According to B3LYP, AlGa2In2P4As in Cm (remark: doubtful: it includes the strain energy of another functional's geometry) has a mixing energy relative to Ga4AlP4As and In4AlP4As in the Cm structure of 17.04 meV atom⁻¹.